Calculated properties

When a (221) slab of Tl2PdBr4 (space group P4/mmm, no. 123) is calculated with r²SCAN+rVV10, the surface energy γ is 0.25 J/m².
When Li8NbO6 (space group P-1, no. 2) is calculated with r²SCAN+rVV10, the net magnetization is 0.00 μB/atom.